Within r2SCAN+rVV10, Cd4 Se3 Te1 (space group R3m, #160) is found to have a n(Se 4p) per atom summed over filled states of 5.2 and a VBM-referenced center of mass of the occupied Se 4p partial DOS of -2.58 eV. Within DFT-r2SCAN, Ag4 La1 Y5 (space group P4/mmm, #123) is found to have a mean Bader charge on lanthanum atoms of -0.26 e, a mean Bader charge on yttrium atoms of 1.38 e and a mean Bader charge on silver atoms of -1.66 e. Pd17In4Se4 (space group I4/m) was studied in DFT-r2SCAN, where its Fermi-level DOS projected onto Pd 4d orbitals (per eV per Pd atom) equals 0.39, its Fermi-level DOS projected onto In 5s orbitals (per eV per In atom) equals 0.12, its Fermi-level DOS projected onto In 5p orbitals (per eV per In atom) equals 0.21 and its Fermi-level DOS projected onto Se 4p orbitals (per eV per Se atom) equals 0.74. Au3 Ge4 Pd1 Sr2 (space group P$\bar{4}$m2, #115) was studied in DFT-r2SCAN, where its density of states at the Fermi level equals 0.45 per eV per atom. Within DFT-r2SCAN, In8 La2 Mg1 (space group P4/mmm, #123) is found to have a shear elastic modulus of 24.9 GPa, a Young modulus of 64.1 GPa, a Poisson ratio (ν) of 0.29, a mass density of 6.83 g cm⁻³, a bulk modulus under hydrostatic loading of 49.8 GPa and an A^U of 0.24. Am1 O12 Sb5 (space group R$\bar{3}$m, #166) was studied in DFT-r2SCAN, where its spin splitting between the valence band edges equals 1.42 eV and its onset of opposite-spin states above the bottom of the conduction band equals 1.85 eV. Within DFT-r2SCAN, Au1 Sn2 Sr2 Zn1 (space group P$\bar{6}$m2, #187) is found to have a Fermi-level DOS including spin-orbit effects of 0.52 per eV per atom. Fe2 Mo3 Na1 O12 (space group P$\bar{1}$, #2) was studied in r2SCAN+U, where its n(Fe 3d) per atom summed over filled states equals 5.8, its VBM-referenced center of mass of the occupied Fe 3d partial DOS equals -5.51 eV, its n(Mo 4d) per atom summed over filled states equals 3.4, its VBM-referenced center of mass of the occupied Mo 4d partial DOS equals -5.70 eV, its n(O 2p) per atom summed over filled states equals 4.8 and its VBM-referenced center of mass of the occupied O 2p partial DOS equals -4.19 eV.